Calculated properties

| Crystal | Space group | Theory | Remark | Atomic volume [Å3/atom] |
|---|---|---|---|---|
| FeSn₂TaO₈ | Immm, orthorhombic | MACE-MPA-0 (machine-learned potential) | not the ground state | 12.1 |